{"formula": "intermetallic SrCaAuAl", "sg": "Amm2, No. 38", "xc": "r2SCAN", "avg. Bader charge (Sr) [e]": 1.31, "avg. Bader charge (Ca) [e]": 1.33, "avg. Bader charge (Au) [e]": -2.36, "avg. Bader charge (Al) [e]": -0.28}
{"formula": "GaLi3O5Si", "sg": "Pna21, No. 33", "xc": "r2SCAN", "non-SOC r2SCAN band gap [eV]": 4.55}
{"formula": "Ba3FeGe5O14", "sg": "C2, No. 5", "xc": "r2SCAN+U", "electron effective mass mn* (density of states) [m₀]": 0.40, "effective density of states in the conduction band at 300 K [cm⁻³]": 6.4e+18, "E(next same-spin CB) − E(lowest CB) [eV]": 1.66, "exchange splitting between the conduction band minima of the two spin channels [eV]": 0.00, "valence-band hole effective mass [m₀]": 13, "hole DOS effective mass [m₀]": 7.3}
{"formula": "2H-BaNiO3", "xc": "r2SCAN+U", "G [GPa]": 29.4, "modulus of elasticity [GPa]": 80.3, "Poisson ratio (ν)": 0.36, "ρ [g/cm3]": 6.13, "bulk modulus of elasticity [GPa]": 97.9, "universal elastic anisotropy (AU)": 11}
{"formula": "samarium palladium antimonide (SmPdSb2)", "sg": "P4/nmm, No. 129", "xc": "r2SCAN", "B0 [GPa]": 73}
{"formula": "calcium indium germanide (Ca6In5Ge)", "sg": "Cmmm, No. 65", "xc": "r2SCAN", "interband imaginary permittivity ε″ at 0.5 eV": 62, "interband imaginary permittivity ε″ at 0.75 eV": 47, "interband imaginary permittivity ε″ at 1 eV": 29, "interband imaginary permittivity ε″ at 1.25 eV": 28, "interband imaginary permittivity ε″ at 1.5 eV": 20, "interband imaginary permittivity ε″ at 2 eV": 11}
{"formula": "Cs5H2F3", "sg": "C2/m", "xc": "HSE06", "theoretical band gap [eV]": 4.3}
{"formula": "intermetallic Ca3Ni7Zn2", "sg": "R-3m, No. 166", "xc": "r2SCAN", "B0 [GPa]": 107}
{"formula": "o-RuScSi", "xc": "r2SCAN", "avg. Bader charge (Sc) [e]": 1.58, "avg. Bader charge (Ru) [e]": -1.42, "avg. Bader charge (Si) [e]": -0.16}
{"formula": "LaIr2Si4", "sg": "Pnma", "xc": "r2SCAN", "density of electronic states at εF [per eV per atom]": 0.20}
{"formula": "CaCl2Fr2I2", "sg": "I4/mmm, No. 139", "xc": "r2SCAN+rVV10", "principal EFG component Vzz at the Fr site [×10²¹ V/m²]": 3.50, "EFG asymmetry parameter η at the Fr site": 0.00, "principal EFG component Vzz at the Ca site [×10²¹ V/m²]": 0.49, "EFG asymmetry parameter η at the Ca site": 0.00, "magnitude of e²qQ/h at the Ca site [MHz]": 0.484, "highest Ca NQR frequency [MHz]": 0.104}
{"formula": "ZnFeGeO4", "sg": "P4122", "xc": "r2SCAN+U", "me* [m₀]": 0.30}
{"formula": "cesium barium neptunium oxide (Cs2Ba2NpO6)", "sg": "C2/m, No. 12", "xc": "r2SCAN+U", "magnetic moment per atom [μB/atom]": 0.1}
{"formula": "As2BaGeO8", "sg": "C2/m, No. 12", "xc": "r2SCAN", "stiffness matrix element C11 [GPa]": 106, "stiffness matrix element C12 [GPa]": 56.7, "stiffness matrix element C13 [GPa]": 27.3, "stiffness matrix element C22 [GPa]": 229, "stiffness matrix element C23 [GPa]": 44.6, "stiffness matrix element C33 [GPa]": 118}
{"formula": "magnesium zinc bromide (MgZn2Br6)", "sg": "C2/c, No. 15", "xc": "r2SCAN+rVV10", "Zn–Br nearest-neighbor distance [Å]": 2.39, "Mg–Br nearest-neighbor distance [Å]": 2.58}
{"formula": "intermetallic LaYAu", "sg": "P4/nmm, No. 129", "xc": "r2SCAN", "mean atoms-in-molecules (AIM) basin volume for La [Å^3]": 29.6, "mean atoms-in-molecules (AIM) basin volume for Y [Å^3]": 17.6, "mean atoms-in-molecules (AIM) basin volume for Au [Å^3]": 42.0}
{"formula": "potassium barium osmium oxide (K2BaOsO4)", "sg": "I-4m2, No. 119", "xc": "r2SCAN", "formation energy from the elements [eV per atom]": -1.8}
{"formula": "intermetallic Y2NiIr", "sg": "Amm2, No. 38", "xc": "r2SCAN", "remark": "metallic, and in good metals electrons carry most of the heat", "bulk/shear modulus ratio": 2.83, "speed of longitudinal sound waves [km/s]": 4.09, "transverse sound velocity [km/s]": 2.00, "vm [km/s]": 2.25, "Debye temperature [K]": 243, "κph,min [W/mK]": 0.59}
{"formula": "Ba3Pd4Ge4", "sg": "Immm", "xc": "r2SCAN", "CIELAB lightness L*": 77, "CIELAB red-green coordinate a*": -1, "CIELAB b*": 20, "CIE 1976 a,b chroma": 20}
{"formula": "cesium telluride (Cs2Te)", "sg": "Pnma, No. 62", "xc": "r2SCAN+rVV10", "VB1–VB2 splitting [eV]": 0.00}
{"formula": "BrSe2Tl5", "sg": "I4/mcm, No. 140", "xc": "r2SCAN shifted to the HSE06 gap + SOC", "refractive index n (λ → ∞)": 3.57, "optical dielectric constant": 12.8, "refractive index n (λ = 589 nm)": 4.36, "long-wavelength birefringence": 0.035, "birefringence value (Δn) at λ = 589 nm": 0.252, "direct optical absorption onset E_onset at 1 μm⁻¹ [eV]": 0.86}
{"formula": "ordered Hf1.5Zr0.5Rh", "sg": "P4/mmm, No. 123", "xc": "r2SCAN", "formation energy from the elements [eV per atom]": -0.6}
{"formula": "intermetallic MoIr", "sg": "P4/mmm, No. 123", "xc": "r2SCAN", "electron occupation of the 4d subshell per molybdenum atom": 5.2, "occupied Mo 4d band centre relative to EF [eV]": -3.06, "electron occupation of the 5d subshell per iridium atom": 7.8, "occupied Ir 5d band centre relative to EF [eV]": -3.58}
{"formula": "intermetallic La3Pt4Sn4", "sg": "Immm, No. 71", "xc": "r2SCAN", "B0 [GPa]": 106}
{"formula": "yttrium silver arsenide (YAgAs2)", "sg": "I4/mmm, No. 139", "xc": "r2SCAN", "average volume per atom [Å3/atom]": 21}
{"formula": "strontium zinc antimonide (SrZnSb2)", "sg": "P4/nmm, No. 129", "xc": "r2SCAN+rVV10", "formation energy from the elements [eV per atom]": -0.7}
{"formula": "lanthanum rhodium zinc silicide (LaRh2ZnSi)", "sg": "P4/nmm, No. 129", "xc": "r2SCAN", "remark": "metallic, and in good metals electrons carry most of the heat", "bulk/shear modulus ratio": 2.60, "speed of longitudinal sound waves [km/s]": 5.02, "transverse sound velocity [km/s]": 2.53, "vm [km/s]": 2.84, "Debye temperature [K]": 323, "κph,min [W/mK]": 0.82}
{"formula": "intermetallic LaPtCu2", "sg": "R3m, No. 160", "xc": "r2SCAN", "worst-axis ρ0λ [×10⁻¹⁶ Ω m²]": 36.2}
{"formula": "Fe7NbO48P12", "sg": "P1, No. 1", "xc": "r2SCAN+U", "average volume per atom [Å3/atom]": 13}
{"formula": "LaMg2GaSn", "sg": "I4mm", "xc": "r2SCAN", "450 nm reflectance [%]": 53, "550 nm reflectance [%]": 51, "633 nm reflectance [%]": 53, "650 nm reflectance [%]": 53}
{"formula": "lanthanum nickel phosphide (La2Ni3P4)", "sg": "P-4m2, No. 115", "xc": "r2SCAN", "optical dielectric constant (real part, 633 nm)": 4.5, "imaginary part of the dielectric function at 633 nm": 16}
{"formula": "barium chromium uranium sulfide (Ba4Cr2US9)", "sg": "P321, No. 150", "xc": "r2SCAN+rVV10", "occupied U 5f band center relative to the valence band maximum [eV]": -0.88, "electron occupation of the 3p subshell per sulfur atom": 5.0, "occupied S 3p band center relative to the valence band maximum [eV]": -2.81}